1. bare TiN(100) versus amorphous SiO2 with 4.1 OH per nm², initial uptake of bis(tert-butylimido)bis(dimethylamido)molybdenum after the inhibitor 3-hexyne (100 Pa; a layer with a one-molecule gap in each cell wherever it stays), precursor at 10 Pa: transition-state theory on r2SCAN+rVV10 (no better than guessing on published processes) (remark: this method missed its lab check on sticking probabilities; first steps on ideal surfaces, not a film's selectivity; one patch of a glass that a learned potential made; the limits are for a further step that takes 1 s or no time; the slab has a lower form; this approach missed its lab check on selectivity; uptake on SiO2 may be too high; uptake on TiN(100) is rough) lower limit of log10 of the uptake rate on TiN(100) over that on SiO₂ at 150 °C -18.6, lower limit of log10 of the uptake rate on TiN(100) over that on SiO₂ at 250 °C -19.4, lower limit of log10 of the uptake rate on TiN(100) over that on SiO₂ at 350 °C -20.0, upper bound on log10(r_TiN(100)/r_SiO₂) at 150 °C -16.3, upper bound on log10(r_TiN(100)/r_SiO₂) at 250 °C -15.4, upper bound on log10(r_TiN(100)/r_SiO₂) at 350 °C -14.7